Computed values

formula & functional & result \\
\hline
NiB(010)/MgF2(100) interface & r2SCAN+rVV10 & minimum distance across the interface d_min 2.15 Å; interface dipole potential 0.158 eV \\
CuInS2(110) covered by SrTe(100) & r2SCAN+rVV10 with HSE06 band edges & band offset VBM(SrTe) − VBM(CuInS2) -0.173 eV; band offset CBM(SrTe) − CBM(CuInS2) 0.836 eV \\